- ZrSiO4 [I41/amd], C on Si's site: HSE06 (remark: this charge state isn't settled) shortest C–O bond length, q = +2 1.25 Å, C dopant offset from the lattice site at q = +2 0.52 Å, shortest C–O bond length, q = +1 1.28 Å, C dopant offset from the lattice site at q = +1 0.61 Å, shortest C–O bond length, q = -2 1.40 Å, C dopant offset from the lattice site at q = -2 1.25 Å